{"compound": "clean C54-TiSi2(001)", "system": "N atom (bonded to H, and to 2 Si and 2 Ti of the surface) of intact adsorbed NH, coverage 0.64 × 10¹⁴ cm⁻²", "method": "r²SCAN ΔSCF on r²SCAN+rVV10 geometries", "remark": "not checked against measurements; the thin slab distorts; the surface is metastable, as it has a lower form", "N 1s BE shift from N with 3 bonded H neighbors in NH3 vapor (WF of the adsorbate-free surface added) [eV]": -3.08, "nitrogen 1s chemical shift (initial-state part, relative to nitrogen bonded to 3 H in NH3 vapour, after adding the work function of the surface without adsorbates) [eV]": 1.68, "final-state (FS) term of the N 1s CLS (ref. N bound to 3 H in NH3 gas, adsorbate-free surface WF added) [eV]": -4.76}
{"compound": "Si3N4 on the polar faces of Al0.25Ga0.75N", "system": "N atom (bonded to 1 N at 1.52 Å, 2 Si at 1.90 to 1.92 Å and 1 Ga at 2.13 Å; 0.0 Å from the defect's centre; 1.4 Å into the amorphous Si3N4 from the interface at the metal face (0001) of Al0.25Ga0.75N) at an N dangling bond (backed by two Si and one Ga) (charge +1; 1.4 Å into the amorphous Si3N4 from the interface at the metal face (0001) of Al0.25Ga0.75N) in a stack", "method": "r²SCAN ΔSCF on HSE06 geometries", "remark": "atoms' shifts narrowly missed their lab check; one small model of the interface", "defect-induced shift in the N 1s binding energy of the same atom [eV]": 1.85}
{"compound": "bare m-HfO2(-111) surface", "system": "N atom (bonded to 2 C and Sn, and to Hf of the surface; one of 2 alike) of intact adsorbed Sn(NMe2)4, coverage 0.76 × 10¹⁴ cm⁻²", "method": "PBEsol ΔSCF on r²SCAN+rVV10 geometries", "remark": "not checked against measurements", "nitrogen 1s binding energy minus that of nitrogen bonded to 2 carbon atoms and one tin atom in gaseous Sn(NMe2)4 [eV]": -0.21}
{"compound": "wurtzite AlN", "space_group": "P63mc", "system": "Hf on Al's site next to a vacancy of Al, charge -2, atom: N with 3 Al at 1.78 to 1.80 Å, 2.1 Å from the defect", "method": "HSE06 ΔSCF on r²SCAN geometries", "remark": "such values missed their lab check", "N 1s core-level shift relative to the perfect crystal [eV]": -2.69}
{"compound": "Si(100)-(2×1), with one Cl on each dimer atom", "system": "N atom (in C4H11N; bonded to 2 H and C, and to Si of the surface; donating 2 H bonds to Cl) of reacted tBuNH2 (bonded to the surface, from which Cl came loose), coverage 0.85 per nm²", "method": "r²SCAN ΔSCF on r²SCAN+rVV10 geometries", "remark": "not checked against measurements; other products may be lower", "core-level N 1s binding-energy shift (relative to N bonded to 2 H and C in gaseous tBuNH2) [eV]": 1.45, "initial-state part of the N 1s shift (relative to N bonded to 2 H and C in gaseous tBuNH2) [eV]": 4.04, "final-state (screening) part of the N 1s shift (relative to N bonded to 2 H and C in gaseous tBuNH2) [eV]": -2.59}
{"compound": "GaN", "system": "Be_i-B_Ga associate, charge +2, atom: N with 1 B at 1.55 Å, 1 Be at 1.86 Å and 3 Ga at 2.07 to 2.22 Å, 1.6 Å from the defect", "method": "HSE06 ΔSCF on r²SCAN geometries", "remark": "such values missed their lab check", "N 1s core-level shift relative to the perfect crystal [eV]": 1.64}
{"compound": "clean β-Si3N4(0001) slab", "system": "N atom (bonded to C and Ta) of intact adsorbed Ta(NtBu)(NEt2)3, coverage 0.67 × 10¹⁴ cm⁻²", "method": "PBEsol ΔSCF on r²SCAN+rVV10 geometries", "remark": "not checked against measurements; the surface is metastable, as it has a lower form", "core-level N 1s binding-energy shift (relative to N bonded to C and Ta in gaseous Ta(NtBu)(NEt2)3) [eV]": 1.44}
{"compound": "adsorbate-free Pt(111)", "system": "N atom (in FN; bonded to F, and to Pt of the surface) of reacted NF3 (split into FN (on Pt) and 2 × F (on Pt)), coverage 0.94 × 10¹⁴ cm⁻²", "method": "PBEsol ΔSCF on r²SCAN+rVV10 geometries", "remark": "not checked against measurements; other products may be lower", "N 1s BE shift from N with 3 bonded F neighbors in NF3 vapor (WF of the adsorbate-free surface added) [eV]": -9.80}
{"compound": "coherently strained Al0.25Ga0.75N on GaN(0001)", "system": "N atom (bonded to 1 H at 1.00 Å and 3 Ga at 1.95 to 1.96 Å; bonded to the added H; 3.8 Å into the GaN from the interface at the N face (000-1) of GaN) at interstitial H (charge +1; 2.8 Å into the GaN from the interface at the N face (000-1) of GaN) in a stack", "method": "HSE06 ΔSCF", "remark": "atoms' shifts narrowly missed their lab check; one small model of the interface; the alloy is an ordered stand-in", "N 1s core-level shift relative to the mean binding energy inside defect-free GaN [eV]": 1.24}
{"compound": "hydroxylated α-Al2O3(0001), with 15.3 bridging OH per nm²", "system": "N atom (in a molecule with no bond to the surface; bonded to 2 C and Si; accepting an H bond from O) of intact adsorbed SiMe3(NEt2), coverage 0.73 per nm²", "method": "r²SCAN ΔSCF on r²SCAN+rVV10 geometries", "remark": "not checked against measurements", "core-level N 1s binding-energy shift (relative to N bonded to 2 C and Si in gaseous SiMe3(NEt2)) [eV]": -0.56, "initial-state part of the N 1s shift (relative to N bonded to 2 C and Si in gaseous SiMe3(NEt2)) [eV]": 0.30, "final-state (screening) part of the N 1s shift (relative to N bonded to 2 C and Si in gaseous SiMe3(NEt2)) [eV]": -0.86}
{"compound": "BN", "space_group": "F-43m", "system": "O_N-Be_B associate, charge 0, atom: N with 3 B at 1.52 to 1.54 Å and 1 Be at 1.63 Å, 1.6 Å from the defect", "method": "PBEsol ΔSCF on r²SCAN geometries", "remark": "such values missed their lab check", "N 1s core-level shift relative to the perfect crystal [eV]": -0.91}
{"compound": "Si3N4 on polar-face GaN", "system": "N atom (bonded to 1 N at 1.52 Å, 2 Si at 1.90 to 1.92 Å and 1 Ga at 2.14 Å; 0.0 Å from the defect's centre; 1.4 Å into the amorphous Si3N4 from the interface at the Ga face (0001) of GaN) at an N dangling bond (backed by two Si and one Ga) (charge +1; 1.4 Å into the amorphous Si3N4 from the interface at the Ga face (0001) of GaN) in a stack", "method": "HSE06 ΔSCF", "remark": "atoms' shifts narrowly missed their lab check; one small model of the interface; includes this model's interface dipole", "N 1s core-level shift relative to the mean binding energy inside defect-free GaN [eV]": 2.76}
{"compound": "hydroxylated anatase TiO2(001), with 4.7 terminal OH per nm²", "system": "N atom (bonded to 3 C, and to Ti of the surface) of intact adsorbed NEt3, coverage 0.78 per nm²", "method": "r²SCAN ΔSCF on r²SCAN+rVV10 geometries", "remark": "not checked against measurements; the real surface's full reconstruction is left out; at best metastable, as a reacted form is lower", "core-level N 1s binding-energy shift (relative to N bonded to 3 C in gaseous NEt3) [eV]": 0.41, "initial-state part of the N 1s shift (relative to N bonded to 3 C in gaseous NEt3) [eV]": 2.05, "final-state (screening) part of the N 1s shift (relative to N bonded to 3 C in gaseous NEt3) [eV]": -1.64}
{"compound": "bare (110) face of InP", "system": "N atom (in NH2; bonded to 2 H, and to In of the surface) of the adsorbed product of the step NH3 → NH2* + H* (NH3 dissociates at a bond to H), coverage 0.68 × 10¹⁴ cm⁻²", "method": "PBEsol ΔSCF on r²SCAN+rVV10 geometries", "remark": "not checked against measurements; the product may have lower forms", "E_B(N 1s) − E_B(N 1s of N bonded to 3 H in gas-phase NH3) [eV]": -3.89}
{"compound": "Al2O3 on (0001) GaN", "system": "N atom (bonded to 4 Ga at 1.90 to 1.95 Å; 3.2 Å from the defect's centre; 1.7 Å into the GaN from the interface at the Ga face (0001) of GaN) at an N vacancy with added O (charge +1; 1.5 Å into the GaN from the interface at the Ga face (0001) of GaN) in a stack", "method": "PBEsol ΔSCF on HSE06 geometries", "remark": "atoms' shifts narrowly missed their lab check; one small model of the interface; the glass has partly ordered", "defect-induced shift in the N 1s binding energy of the same atom [eV]": 0.47, "initial-state contribution to the N 1s core-level shift relative to the same atom without the defect [eV]": 0.48, "contribution of final-state screening to the nitrogen 1s XPS shift compared with the same atom without the defect [eV]": -0.01}
{"compound": "adsorbate-free Mo(110)", "system": "N atom (bonded to 2 C and Zr) of intact adsorbed Zr(NEtMe)4, coverage 0.65 × 10¹⁴ cm⁻²", "method": "RPBE ΔSCF on r²SCAN+rVV10 geometries", "remark": "not checked against measurements; the hole is probably overscreened in this small cell; a charge-transfer final state, so the main line may lie higher", "core-level N 1s binding-energy shift (relative to N bonded to 2 C and Zr in gaseous Zr(NEtMe)4, after adding the adsorbate-free surface's work function) [eV]": -0.13}
{"compound": "hydroxyl-terminated hexagonal La2O3(0001) with a surface OH density of 10.0 nm⁻²", "system": "N atom (in C9H24HfN3; bonded to 2 C and Hf; accepting an H bond from O; one of 3 alike) of the adsorbed product of the step O-H* + Hf(NEtMe)4 → O-Hf(NEtMe)3* + HNEtMe, coverage 0.83 × 10¹⁴ cm⁻²", "method": "HSE06 ΔSCF on r²SCAN+rVV10 geometries", "remark": "not checked against measurements; one of several forms of this termination; the surface is metastable, as it has a lower form; the product may have lower forms; a little less sure, as it converged slowly", "ΔBE(N 1s) relative to N bonded to 2 C and 1 Hf in Hf(NEtMe)4(g) [eV]": -1.52}
{"compound": "α-cristobalite SiO2(101) with 4.9 Q³ silanols/nm²", "system": "N atom (in C7H14HfN3; bonded to H, N and Hf; accepting an H bond from O, donating an H bond to O) of the adsorbed product of the step O-Hf(C5H5)(NMe2)2* + N2H4 → O-Hf(C5H5)(NMe2)(NHNH2)* + HNMe2 (earlier: HfCp(NMe2)3 binds at O-H and loses NMe2 as HNMe2), coverage 0.61 × 10¹⁴ cm⁻²", "method": "PBEsol ΔSCF on r²SCAN+rVV10 geometries", "remark": "not checked against measurements; the product may have lower forms", "chemical shift ΔE_b of the nitrogen 1s binding energy relative to nitrogen bonded to 2 hydrogen atoms and to nitrogen in N2H4 vapour [eV]": -1.34}
{"compound": "SiO2 on Si3N4", "system": "N atom (bonded to 2 Si at 1.68 to 1.72 Å and 1 Al at 1.86 Å; bonded to the added Al; 2.9 Å into the amorphous Si3N4 from the interface) at a Si dangling bond (backed by three N) with Al in place of the Si (charge -1; spin moment 1 μB; 2.1 Å into the amorphous Si3N4 from the interface) in a stack", "method": "PBEsol ΔSCF on HSE06 geometries", "remark": "atoms' shifts narrowly missed their lab check; one small model of the interface; the mean of any spin-split line", "defect-induced shift in the N 1s binding energy of the same atom [eV]": -1.54}
{"compound": "hydroxylated monoclinic ZrO2 (-111) facet with 4.5 μ-OH groups per nm²", "system": "N atom (bonded to 2 C and Sn, and to Zr of the surface; one of 2 alike) of intact adsorbed Sn(NMe2)4, coverage 0.75 × 10¹⁴ cm⁻²", "method": "r²SCAN ΔSCF on r²SCAN+rVV10 geometries", "remark": "not checked against measurements; a bond of the surface opens", "nitrogen 1s binding energy minus that of nitrogen bonded to 2 carbon atoms and one tin atom in gaseous Sn(NMe2)4 [eV]": -0.47, "initial-state contribution to the N 1s core-level shift relative to N bonded to 2 C and Sn in gas-phase Sn(NMe2)4 [eV]": 0.85, "relaxation contribution to the N 1s BE shift relative to N bonded to 2 C and Sn in the free Sn(NMe2)4 molecule [eV]": -1.32}
{"compound": "hydroxyl-covered wurtzite-type ZnO(0001) bearing 5.6 bridge-bonded OH groups per square nanometer", "system": "N atom (in H3N2; bonded to 2 H and N, and to Zn of the surface; donating an H bond to O) of the adsorbed product of the step OH* + N2H4 → NHNH2* + H2O, coverage 0.92 × 10¹⁴ cm⁻²", "method": "HSE06 ΔSCF on r²SCAN+rVV10 geometries", "remark": "not checked against measurements; the slab has an unscreened polarization field; the product may have lower forms", "chemical shift ΔE_b of the nitrogen 1s binding energy relative to nitrogen bonded to 2 hydrogen atoms and to nitrogen in N2H4 vapour [eV]": -2.57}
{"compound": "Ta2O5 (amorphous, 4.7 surface OH per nm²)", "system": "N atom (in C9H24N3Zr; bonded to 2 C and Zr; N-C 1.45 Å, N-Zr 2.03 Å; one of 2 alike) of the adsorbed product of the step O-H* + Zr(NEtMe)4 → O-Zr(NEtMe)3* + HNEtMe, coverage 0.79 × 10¹⁴ cm⁻²", "method": "PBEsol ΔSCF on r²SCAN+rVV10 geometries", "remark": "not checked against measurements; one small patch, and a learned potential made the glass; the surface is metastable, as it has a lower form; the product may have lower forms", "N 1s binding energy minus that of N bonded to 2 C and Zr in gas-phase Zr(NEtMe)4 [eV]": -0.34}
{"compound": "SiO2 on the polar faces of GaN", "system": "N atom (bonded to 1 Si at 1.85 Å and 3 Ga at 1.94 to 2.00 Å; bonded to the added Si; 1.4 Å into the GaN from the interface at the Ga face (0001) of GaN) at a Ga dangling bond (backed by three N) with Si in place of the Ga (charge 0; 0.6 Å into the GaN from the interface at the Ga face (0001) of GaN) in a stack", "method": "PBEsol ΔSCF on HSE06 geometries", "remark": "atoms' shifts narrowly missed their lab check; one small model of the interface", "N 1s core-level shift relative to the mean binding energy inside defect-free GaN [eV]": -0.24, "N 1s ΔBE (initial-state part, ref. mean BE inside GaN without the defect) [eV]": -0.21, "ΔE_B(N 1s), final-state component, referred to the average line inside the GaN in the defect-free structure [eV]": -0.03}
{"compound": "bare cubic TaN(100), distorted", "system": "N atom (in C6H18N3Sn; bonded to 2 C and Sn, and to Ta of the surface; one of 2 alike) of reacted Sn(NMe2)4 (split into C6H18N3Sn (on Ta) and C2H6N (on Ta)), coverage 0.65 per nm²", "method": "PBEsol ΔSCF on r²SCAN+rVV10 geometries", "remark": "not checked against measurements; the thin slab distorts; the surface is metastable, as it has a lower form; the slab is probably too thin, so it may be 0.4 eV off; other products may be lower", "vacuum-referenced N 1s binding-energy shift (using the adsorbate-free surface work function) relative to N bonded to 2 C and Sn in gaseous Sn(NMe2)4 [eV]": -0.81}
{"compound": "bare Cu(100)", "system": "N atom (bonded to 2 C and Hf, and to Cu of the surface; one of 3 alike) of intact adsorbed HfCp(NMe2)3, coverage 0.99 per nm²", "method": "r²SCAN ΔSCF on r²SCAN+rVV10 geometries", "remark": "not checked against measurements", "core-level N 1s binding-energy shift (relative to N bonded to 2 C and Hf in gaseous HfCp(NMe2)3, a mean over 3 such atoms, after adding the adsorbate-free surface's work function) [eV]": 0.49, "initial-state part of the N 1s shift (relative to N bonded to 2 C and Hf in gaseous HfCp(NMe2)3, a mean over 3 such atoms, after adding the adsorbate-free surface's work function) [eV]": 2.62, "final-state (screening) part of the N 1s shift (relative to N bonded to 2 C and Hf in gaseous HfCp(NMe2)3, a mean over 3 such atoms, after adding the adsorbate-free surface's work function) [eV]": -2.13}
{"compound": "pristine NiSi(010) in the Pnma setting with b as the smallest lattice parameter", "system": "N atom (bonded to 2 C and Hf) of intact adsorbed Hf(NEtMe)4, coverage 0.44 × 10¹⁴ cm⁻²", "method": "PBEsol ΔSCF on r²SCAN+rVV10 geometries", "remark": "not checked against measurements; the thin slab distorts; the surface is metastable, as it has a lower form; a charge-transfer final state, so the main line may lie higher", "core-level N 1s binding-energy shift (relative to N bonded to 2 C and Hf in gaseous Hf(NEtMe)4, after adding the adsorbate-free surface's work function) [eV]": 0.54}
{"compound": "adsorbate-free Ru(0001)", "system": "N atom (in C8H24N4Ta; bonded to 2 C and Ta, and to Ru of the surface; one of 3 alike) of the adsorbed product of the step Ta(NMe2)5 → Ta(NMe2)4* + NMe2*, coverage 0.99 × 10¹⁴ cm⁻²", "method": "r²SCAN ΔSCF on r²SCAN+rVV10 geometries", "remark": "not checked against measurements; the product may have lower forms", "core-level N 1s binding-energy shift (relative to N bonded to 2 C and Ta in gaseous Ta(NMe2)5, a mean over 5 such atoms, after adding the adsorbate-free surface's work function) [eV]": 1.22, "initial-state part of the N 1s shift (relative to N bonded to 2 C and Ta in gaseous Ta(NMe2)5, a mean over 5 such atoms, after adding the adsorbate-free surface's work function) [eV]": 3.38, "final-state (screening) part of the N 1s shift (relative to N bonded to 2 C and Ta in gaseous Ta(NMe2)5, a mean over 5 such atoms, after adding the adsorbate-free surface's work function) [eV]": -2.16}